Computed values

Formula	Space group	System	Method	Remark	Result
Al2Cu4GaInS8	#38	uniaxially strained by -1% along [100]	SevenNet-l3i5 (machine-learned potential)	-	V/N 19.4 A^3/atom
In2MgSe2Te2	#5	-3.6% biaxial strain parallel to (001), zero out-of-plane strain	DD-r2SCANH	-	calculated electronic band gap 2.18 eV
RhTaW2	#225	-	BEEF-vdW	-	softest optical mode frequency at q = 0 (negative if unstable) 111.1 cm^-1
NbMo2Mn6Si3	C2/m	-	GGA-PBEsol	without LO-TO splitting	highest optical phonon frequency at Γ 362 cm^-1
Ga2IrLa	#63	-	optB88-vdW	doubtful: it includes the strain energy of another functional's geometry	formation enthalpy -0.71 eV per atom
AsAt3P2Sr6	#12	-	HSE06 hybrid DFT	-	calculated lowest direct bandgap 2.245 eV
GaInLa4N2	#187	-	HSE06 hybrid DFT	-	density of states within about 0.2 eV of the Fermi energy 0.785 states/eV per atom
Al8As3Sb5	R3m	at 2 GPa	r2SCAN meta-GGA	-	calculated electronic band gap 0.85 eV
Nb5Ni2	I4/mmm	on the lattice of Nb5Pd2	r2SCAN meta-GGA	-	density of states within about 0.2 eV of the Fermi energy 1.060 states/eV per atom; G_VRH 34.57 GPa; E_Hill 95.70 GPa; C11 189.8 GPa; C12 123.0 GPa; C13 101.1 GPa
GaRu3	#221	-	GGA-PBEsol	-	V/N 13.6 A^3/atom
Cu3Ni3V2	#47	-	TASK	-	density of states within about 0.2 eV of the Fermi energy 1.038 states/eV per atom; degree of spin polarisation around E_F 90.86 %; max. atomic spin moment m_s 2.167 Bohr magnetons
Al2Co4CrFe	#166	-	r2SCAN meta-GGA	-	formation enthalpy -0.31 eV per atom